First-principles data

[rev-vdW-DF2//r²SCAN+rVV10] a-SiO2 (4.1 OH/nm²), reaction C4H11O2Si* + H* → C4H10 + H2O2Si* at a full inhibitor layer of butyltrihydroxysilane (bound by Si(nBu)(OH)3 + H* → SiC4H11O2* + H2O; 2.8 per nm²), 1.45 nm² cell (remark: r2SCAN+rVV10 missed its lab check on layers' densities and losses; one patch of a glass that a learned potential made; the slab has a lower form): reaction energy (to the adsorbed products) = -0.87 eV, reaction energy (to the separated products) = -0.50 eV, desorption energy of the gaseous product = 0.37 eV
[RPBE-D3//r²SCAN+rVV10] EtSH adsorbed on bare monoclinic HfO2(001), coverage 0.95 per nm², intact (remark: not checked against measurements; the surface is metastable, as it has a lower form; at best metastable, as a reacted form is lower in r2SCAN+rVV10): adsorption energy (negative if bound) = -1.00 eV
[RPBE on r²SCAN+rVV10 geometries] one Ta atom on free-standing monolayer 1T-PtSe2 with one Se vacancy in the upper face (remark: the same calculation in r2SCAN+rVV10 missed its lab check; a lower state that displaces an atom of the sheet isn't counted; a site away from the opening is lower): binding energy (at its deepest site, against the free atom, positive if bound) = 6.65 eV
[B2GP-PLYP-D3(BJ)//ωB97X-D3(BJ)] dissociative electron attachment to gas-phase NiHF yielding NiF⁻ + H (remark: not checked against measurements; a ground state's spin is unsure): thermochemical threshold energy at 0 K = 1.39 eV
[ωB97M-V/C-PCM//B3LYP-D4] aqueous cleavage of the Si-O bond of Si(OSi(OH)3)2(OH)-OSi(OH)3 (a cluster model of SiO2) by HF, 3 further explicit waters, etchant at 1 mol/L, associative path (remark: this method missed its lab check; the change with temperature is unreliable): log10 of the Eyring rate per bond in s⁻¹ (80 °C, 1 mol/L of etchant) = 1.1
[rev-vdW-DF2] elementary step CH3N(CH2)CH2* + * → CH3N(CH)CH2* + H* on RuAl(100) with Al termination (remark: this method missed its lab check): activation barrier from the adsorbed reactant = 1.22 eV
[HSE06] Ge (germanium), substitutional gold atom (remark: a charge may not be stable; a further charge may be stable; this method missed its lab check): highest stable charge = 1 e
[r²SCAN on r²SCAN+rVV10 geometries] clean (0001) face of Al2O3 in the alpha phase, F atom (bonded to W, and to Al of the surface; F-W 2.22 Å, F-surface Al 1.75 Å) of intact adsorbed WF6, coverage 0.73 per nm² (remark: partly dissociated, with a bond stretched by over 18%; at best metastable, as a reacted form is lower; a bond of the surface opens): Bader charge of F (ground state) = -0.79 e, Bader charge of F (with the core hole, counting its charge) = -0.02 e, adsorbate's gain of Bader electrons with the core hole (which overstates the charge transfer) = 0.15
[HSE06] BaSn (Cmcm, no. 63), r2SCAN structure, axes c < a < b: mean Fermi velocity = 5.18 ×10⁵ m/s
[transition-state theory on r²SCAN+rVV10] Si(111), with one H on each top Si atom, etch step (*Si)SiHF2 + H2O(g) → *SiH + SiHF2(OH)(g) (H2O breaking the last Si-Si back bond), 1.15 nm² cell (remark: this method missed its lab check on barriers): log10 of the rate of crossing the barrier in s⁻¹ (from the gas at 1 Torr, per free site, 25 °C) = -14.2, log10 of the rate of crossing the barrier in s⁻¹ (from the gas at 1 Torr, per free site, 250 °C) = -7.2, log10 of the rate of crossing the barrier in s⁻¹ (from the gas at 1 Torr, per free site, 600 °C) = -3.3, log10 of the rate constant of crossing the barrier in s⁻¹ (from the adsorbed state, 25 °C) = -8.6, log10 of the rate constant of crossing the barrier in s⁻¹ (from the adsorbed state, 250 °C) = -0.4
[ωB97M-V//ωB97X-D3(BJ)] gaseous CF3CCHC(O)CF3 (remark: not checked against measurements): adiabatic ionization energy (the cation is rearranged) = 8.35 eV
[r²SCAN+rVV10] tetragonal polymorph of ZrO2 (P42/nmc), clamped to the polar phase's (001) plane at +2% biaxial strain, in its own lowest orientation (remark: the tetragonal cell is distorted, and is tetragonal only on average): density = 5.808 g/cm³, effective polar phonon frequency = 355 cm-1
[r²SCAN+rVV10] a shorted capacitor of tetragonal (P4mm) PbTiO3 (001) between Pt(001) electrodes, 17 cation planes thick, ending in TiO2, at -1% biaxial strain, fcc Pt strained to fit the film, abrupt single-domain model (remark: not checked against measurements): out-of-plane polarization in the film's middle as a share of the bulk's = 100 %
[HSE06 on r²SCAN geometries] InGaZnO4 (amorphous, low density, 4.75 g/cm³), In atom (bonded to 4 O; 2.72 Å from the defect) at interstitial H (charge -1; as a hydroxyl; nearest metals In at 2.6 Å, Zn at 2.7 Å, In at 2.7 Å, Ga at 3.0 Å and Ga at 3.1 Å) (remark: such values missed their lab check, which had only other elements; a learned potential made the glass; metals trap two of the electrons, and in HSE06 such forms are almost never as stable as charge +1; the sign means little, as η is near 1): quadrupole coupling C_Q of ¹¹⁵In = -117 MHz
[r²SCAN+rVV10] anti-aligned ZrSe2 bilayer in the AbC AcB registry, sites lettered from the bottom, anions in capitals (remark: not checked against measurements): calculated band gap = 0.8 eV
[rev-vdW-DF2] atomic C adsorbed on Ru(10-11): net Bader charge on the adsorbate = -0.77 e, work function change on adsorption (one adsorbate per 0.93 nm²) = 0.06 eV, highest harmonic wavenumber of the adsorbate = 541 cm-1